Calculated properties

crystal  system  method  remark  result
rearranged form of amorphous HfO2 with F, then modified (added HF: 0.8 per nm²)  recoil ejection of H from the surface, single trajectory, H bonded to 1 surface O atom and 2.64 Å lower than the highest atom, given 7.959 eV of kinetic energy along the outward normal, 1.19 nm² supercell, T = 0 K  r2SCAN molecular dynamics  a learned potential made the glass  atomic-sphere magnetic moment of the H at t = 16.8 fs 0.21 μ_B; atomic-sphere magnetic moment of the H at t = 23.24 fs 0.33 μ_B; atomic-sphere magnetic moment of the H at t = 29.98 fs 0.38 μ_B
AlN(0001), with OH on three in four of the top Al atoms and H2O on the rest  recoil ejection of H from the surface, kick along the outward normal to the H atom, which has 1 H-O bond to the surface and is outermost, 1.00 nm² cell at 0 K, one trajectory after a recoil of 6.205 eV  r2SCAN molecular dynamics  -  atomic-sphere magnetic moment of the H at t = 1.64 fs 0.00 μ_B; atomic-sphere magnetic moment of the H at t = 3.81 fs 0.00 μ_B; atomic-sphere magnetic moment of the H at t = 8.42 fs 0.33 μ_B; atomic-sphere magnetic moment of the H at t = 15.3 fs 0.38 μ_B; atomic-sphere magnetic moment of the H at t = 21.46 fs 0.38 μ_B; atomic-sphere magnetic moment of the H at t = 28.45 fs 0.38 μ_B